crystal & space group & method & result \\
\hline
HgAu$_{3}$ & Pm$\bar{3}$m & G₀W₀@r²SCAN & lifetime of electrons at 2 eV by G0W0 19.4 fs; inelastic mean free path of electrons at 2 eV by G0W0 22.2 nm; inelastic mean free path of electrons at 5 eV by G0W0 5.2 nm; lifetime of holes at 2 eV by G0W0 22.2 fs; inelastic mean free path of holes at 2 eV by G0W0 12.9 nm \\
Tm$_{10}$Ca$_{5}$H$_{4}$O$_{10}$F$_{16}$ & P$\bar{3}$m1 & PBEsol & volume 12 Å³ per atom \\
BaSm$_{2}$PtO$_{5}$ & P4/mbm, #127 & r²SCAN & formation energy -2.9 eV per atom \\
In$_{3}$ZnAsSe$_{4}$ & R3m & r²SCAN & bulk modulus 27 GPa \\